Crystal & Symmetry & Case & Method & Remark & Result \\
\hline
CaCo$_{2}$Si$_{2}$N & I4/mmm, tetragonal & (100)-oriented surface, 3.7 Å thick film & HSE06 & - & DOS within ~0.2 eV of E$_{F}$ 0.298 states/eV per atom; largest local spin magnetic moment μ$_{spin}$ 1.537 μ_B \\
Rh3Pt7 & C2/m & - & r2SCAN+SOC & - & DOS within ~0.2 eV of E$_{F}$ 1.605 states/eV per atom \\
Mg-Y-Al compound MgYAl$_{4}$ & - & (100) thin film, thickness ≈ 9 Å, indexed as {11-20} in the underlying hexagonal cell, Ag substituted for the outermost Mg & PBEsol & - & DOS within ~0.2 eV of E$_{F}$ 0.529 states/eV per atom \\
La-Co-Bi compound La$_{3}$CoBi & I4/mcm, tetragonal & (100)-oriented surface, 7.4 Å thick film & PBEsol & doubtful & DOS within ~0.2 eV of E$_{F}$ 0.774 states/eV per atom \\
Sc-Zn-Ga compound Sc$_{2}$ZnGa & Fm$\bar{3}$m, cubic & (110)-oriented surface, 11.7 Å thick film & HISS & - & DOS within ~0.2 eV of E$_{F}$ 0.605 states/eV per atom \\
Ti$_{2}$Nb$_{2}$C$_{3}$N & R$\bar{3}$m, rhombohedral & (11$\bar{2}$0)-oriented surface, 6.2 Å thick film & PBEsol & - & DOS within ~0.2 eV of E$_{F}$ 0.440 states/eV per atom \\
Ta-Ru compound Ta$_{4}$Ru & I4/m, tetragonal & (110)-oriented surface, 10.2 Å thick film & PBEsol & - & DOS within ~0.2 eV of E$_{F}$ 1.060 states/eV per atom \\
Y$_{4}$HfN$_{5}$ (yttrium hafnium nitride) & I4/m, tetragonal & - & r2SCAN & - & DOS within ~0.2 eV of E$_{F}$ 0.136 states/eV per atom \\
Hf2Zr2N3 & C2/m & - & r2SCAN & - & DOS within ~0.2 eV of E$_{F}$ 0.360 states/eV per atom \\
TiHfTaSe6 & Cm & sheet, 2 layers & HSE06+D3(BJ) & - & DOS within ~0.2 eV of E$_{F}$ 0.288 states/eV per atom \\
NiAs-type TiSe & - & - & PBEsol & - & DOS within ~0.2 eV of E$_{F}$ 0.578 states/eV per atom; average Fermi velocity 2.679 10⁵ m/s \\
rock-salt ScSe & Fm-3m & (110) surface, 3.8 Å film & PBEsol & - & DOS within ~0.2 eV of E$_{F}$ 1.039 states/eV per atom \\
W-Mo-Ir-Ag compound WMoIrAg & - & (001) thin film, around 10 Å in thickness, indices relative to the ordered structure's axes & r2SCAN & - & DOS within ~0.2 eV of E$_{F}$ 0.906 states/eV per atom \\
Nb-Mo-Ru compound Nb$_{3}$MoRu$_{2}$ & P4/mmm, tetragonal & (110)-oriented surface, 9.0 Å thick film & rev-vdW-DF2 & doubtful & DOS within ~0.2 eV of E$_{F}$ 0.882 states/eV per atom \\
CoPt4Cu5 & P-1 & (100) surface, 8.5 Å film & HSE06 & - & DOS within ~0.2 eV of E$_{F}$ 0.294 states/eV per atom; spin polarisation near the Fermi level -2.60 %; largest local spin magnetic moment μ$_{spin}$ 2.526 μ_B \\
InAl2C & P63/mmc & - & PBEsol & - & DOS within ~0.2 eV of E$_{F}$ 0.144 states/eV per atom; VRH shear modulus G 59.69 GPa; aggregate Young's modulus Y (VRH) 150.8 GPa; elastic stiffness constant C$_{11}$ 253.8 GPa; elastic stiffness constant C$_{12}$ 73.19 GPa; elastic stiffness constant C$_{13}$ 19.80 GPa \\
Zr-Fe-Cu compound Zr$_{3}$Fe$_{2}$Cu & P4/mmm, tetragonal & (101)-oriented surface, 8.9 Å thick film & mBEEF & - & DOS within ~0.2 eV of E$_{F}$ 0.765 states/eV per atom \\
Ti-Mo-Cu compound Ti$_{3}$MoCu$_{2}$ & P4/mmm, tetragonal & - & HSE06 & - & DOS within ~0.2 eV of E$_{F}$ 0.814 states/eV per atom \\
L10 AuCu & - & (101)-oriented surface, 6.6 Å thick film & HSE06 & - & DOS within ~0.2 eV of E$_{F}$ 0.258 states/eV per atom \\
PtBiSb (platinum bismuth antimonide) & P2$_{1}$3, cubic & (001)-oriented surface, 9.9 Å thick film & HSE06 & - & DOS within ~0.2 eV of E$_{F}$ 0.293 states/eV per atom \\
Sc-Au-In compound Sc$_{3}$AuIn$_{2}$ & P4/mmm, tetragonal & (101)-oriented surface, 12.7 Å thick film & r2SCAN & - & DOS within ~0.2 eV of E$_{F}$ 0.632 states/eV per atom \\
Ni-Al compound NiAl$_{2}$ & C2/m, monoclinic & (100)-oriented surface, 12.8 Å thick film & r2SCAN & doubtful & DOS within ~0.2 eV of E$_{F}$ 0.504 states/eV per atom \\
Zr₄InSiC₂ & P6̄m2 & - & r2SCAN+D3(BJ) & - & DOS within ~0.2 eV of E$_{F}$ 0.357 states/eV per atom \\
La$_{2}$PTe & R3m, rhombohedral & (11$\bar{2}$0)-oriented surface, 12.7 Å thick film & r2SCAN+SOC & - & DOS within ~0.2 eV of E$_{F}$ 0.512 states/eV per atom \\
BaSbAs & P2$_{1}$/m, monoclinic & (010)-oriented surface, 4.3 Å thick film & r2SCAN & - & DOS within ~0.2 eV of E$_{F}$ 1.125 states/eV per atom \\
Nb-V compound Nb$_{3}$V$_{5}$ & Cmmm, orthorhombic & (100)-oriented surface, 7.8 Å thick film & r2SCAN+D3(BJ)-ATM & - & DOS within ~0.2 eV of E$_{F}$ 1.027 states/eV per atom \\
Mg4CuZn & - & (100) film, about 13 Å thick, with Ca for the outermost Mg & LDA & - & DOS within ~0.2 eV of E$_{F}$ 0.513 states/eV per atom \\
Y-Zn-Al compound Y$_{2}$Zn$_{2}$Al & - & (100) thin film, ~10 Å thick, indexed on the ordered crystal's axes, outermost Y replaced by La & HSE06 & - & DOS within ~0.2 eV of E$_{F}$ 0.800 states/eV per atom \\
AgIn3 & P-6m2 & (11-20) surface, 6.5 Å film & SCAN+rVV10 & doubtful & DOS within ~0.2 eV of E$_{F}$ 0.364 states/eV per atom \\
Ni$_{2}$HfGe$_{2}$ (nickel hafnium germanide) & I4/mmm, tetragonal & (100)-oriented surface, 3.8 Å thick film & r2SCAN+rVV10 & - & DOS within ~0.2 eV of E$_{F}$ 0.642 states/eV per atom \\
Ca2Ag & Pnma & (110) surface, 7.1 Å film & PBEsol & - & DOS within ~0.2 eV of E$_{F}$ 0.834 states/eV per atom \\
Ba$_{3}$O (barium oxide) & Cmme, orthorhombic & (110)-oriented surface, 6.0 Å thick film & PBEsol & - & DOS within ~0.2 eV of E$_{F}$ 1.416 states/eV per atom \\